Calculated properties

tetragonal titanium trialuminide (P4/mmm); AM05; volume per atom: 16.1 A^3/atom
orthorhombic ZrTaW$_2$Si$_2$ (Fmm2); DFT (PBEsol); electronic density of states near the Fermi level (within about 0.2 eV): 0.756 states/eV per atom; G$_{VRH}$: 114.8 GPa; VRH-averaged elastic modulus E: 294.7 GPa; free-carrier plasma energy averaged over all directions: 4.188 eV; product of resistivity and electron mean free path, averaged over directions: 11.18 10⁻¹⁶ Ω m²; Voigt-Reuss-Hill Poisson ratio ν$_{VRH}$: 0.283
rhombohedral Ga$_3$ScO$_6$ (R$\bar{3}$); DFT (r2SCAN); length of lattice vector a: 8.519 Å; length of lattice vector c: 10.03 Å; density: 5.533 g/cm3; average nearest-neighbour interatomic distance: 1.931 Å; average distance from Sc to its 6 nearest neighbors: 2.060 Å
lithium niobite (LiNbO$_2$); HISS; theoretical bandgap: 2.75 eV
tetragonal AgCuIn$_2$Te$_4$ (I$\bar{4}$2m), (001) in-plane biaxial strain of +1%; r2SCAN+D3(BJ); strain energy per atom: 0.966 meV atom⁻¹; average of the two in-plane principal stresses (tension taken as positive): 0.486 GPa
NbN (P-62m); PET-OMat-S (machine-learned potential); maximum zone-centre vibrational frequency of the computational cell: 641.9 cm^-1
rhombohedral Hf$_2$SbS (R3m); DFT (r2SCAN); ρλ figure of merit for basal-plane transport: 12.62 10⁻¹⁶ Ω m²; ρ$_{0λ}$ along c: 11.67 10⁻¹⁶ Ω m²
orthorhombic InGaBAs$_3$ (Imm2); DFT (PBEsol); elastic Debye temperature θ$_D$: 327.2 K
MgB2C2 (Pnnm), +3.6% shear strain between [010] and [001]; SCAN0; theoretical E$_g$ (direct): 3.500 eV
tetragonal HfIr$_2$Si$_2$ (I4/mmm); hybrid DFT (HSE06); formation energy: -1.02 eV atom⁻¹
Zn4SSeTe2 (Cm), +1.5% uniaxial strain along [010]; DFT (r2SCAN) (remark: without LO-TO splitting); highest optical phonon frequency at Γ: 296 cm^-1
cubic MgCd$_2$Nd (Fm$\bar{3}$m); HSE12; theoretical bandgap: 0.00 eV
monoclinic LaScAu$_2$Ga$_2$ (C2/m); DFT (PBEsol); electronic density of states near the Fermi level (within about 0.4 eV): 0.588 states/eV per atom; maximum zone-centre vibrational frequency of the computational cell: 239.7 cm^-1
tetragonal In$_2$MnSnS$_4$ (I$\bar{4}$2m); DFT (r2SCAN); m$_e$*: 0.30 m₀
trigonal ordered Cs$_{0.5}$Rb$_{0.5}$AgTe (P$\bar{3}$m1); DFT (PBEsol); elastic Debye temperature θ$_D$: 169.6 K
La2ScZrP4 (P2/m); DFT (PBEsol); formation energy: -1.52 eV atom⁻¹